Calculated properties

| crystal | symmetry | system | functional | ΔE_sub [eV] |
|---|---|---|---|---|
| AgGaTe2 | I-42d | W substituting for Ag, 1 in 8 | MACE-MPA-0 (machine-learned potential) | 3.82 |